Simulation summary

YRhBi2 in I4/mmm by r²SCAN+rVV10 → interband imaginary permittivity ε″ at 0.5 eV 86, interband imaginary permittivity ε″ at 0.75 eV 56, interband imaginary permittivity ε″ at 1 eV 40, interband imaginary permittivity ε″ at 1.25 eV 25, interband imaginary permittivity ε″ at 1.5 eV 19, interband imaginary permittivity ε″ at 2 eV 14
Y6RuGa2 in P-62m by r2SCAN meta-GGA → computed Eg 0.00 eV
CsHPO3F in P-1 by r2SCAN meta-GGA → me* at 9° from [011] 0.48 m₀, electron effective mass at 6° from the normal to the bc plane 0.49 m₀, electron effective mass at 17° from the b axis 0.53 m₀
Cs2Ru(NO)Cl5·2H2O in P21/c by HSE06 hybrid DFT → computed Eg 3.47 eV
CsSCN in Pnma by r²SCAN+rVV10 → energy offset between the first and second valence bands 0.00 eV
SrHfTe3 in C2 by r²SCAN+rVV10 → distance to the convex hull 96 meV/atom, cohesive energy per atom 4.54 eV/atom, D_calc 5.96 g/cm³, formation energy with SOC -1.302 eV/atom
ScMgPtAg in F-43m by r2SCAN meta-GGA → reflectance at 450 nm 42 %, reflectance at 550 nm 45 %, reflectance at 633 nm 53 %, reflectance at 650 nm 56 %
Cs2Mo5O16 in C2/c by r2SCAN meta-GGA → average QTAIM atomic volume of Cs 36.5 Å3, average QTAIM atomic volume of Mo 9.4 Å3, average QTAIM atomic volume of O 15.3 Å3